According to r2SCAN+rVV10, Zn3PI2Br (Pm) has an effective electron mass at 7° to the ab-plane normal of 0.20 m₀, an electron effective mass along the b axis of 0.23 m₀ and an effective mass mn* for electrons 7° away from the a axis of 0.27 m₀. At the r2SCAN+U level, cubic Cs4KPu3Cl12 (Im-3m, No. 229) shows a Pu-projected spin moment magnitude from a calculation with spin-orbit coupling of 5.03 μ_B and a total spin moment (SOC included) of 16.59 μB per formula unit. According to r2SCAN meta-GGA, rhombohedral Y3Ni8Pt (R3m, No. 160) has a total DOS at the Fermi energy calculated with SOC of 0.67 per eV per atom and a cohesive energy Ec including the spin-orbit interaction of 4.89 eV per atom. At the r2SCAN meta-GGA level, tetragonal BaRh4Si4 (I4/m, No. 87) shows a ΔHf of -0.86 eV per atom. At the r2SCAN meta-GGA level, monoclinic BaMgZn (C2/m, No. 12) shows a DOS at EF of 0.84 per eV per atom. According to r2SCAN meta-GGA, monoclinic La4CO2S (P2/m, No. 10) has an occupation n_5d per La atom of 1.7, a La 5d-band center vs. EF (occupied states) of -2.79 eV, an occupation n_4f per La atom of 0.2, a La 4f-band center vs. EF (occupied states) of -2.57 eV, an occupation n_2p per C atom of 3.1 and a C 2p-band center vs. EF (occupied states) of -1.45 eV. According to r2SCAN+rVV10, C6H8CaO7 (C2/m) has an electron DOS effective mass of 6.3 m₀, a 300 K effective density of conduction-band states NC of 3.9e+20 cm^-3, an E_CB2 − E_CB1 of 0.23 eV, a hole mass of 7.4 m₀, a hole DOS mass mdh of 9.0 m₀ and an effective density of states in the valence band at 300 K of 6.8e+20 cm^-3. At the r2SCAN meta-GGA level, trigonal Y3Cu2Au (P-3m1, No. 164) shows a mean Y Bader volume of 16.3 Å^3, a mean Cu Bader volume of 24.5 Å^3 and a mean Au Bader volume of 31.8 Å^3.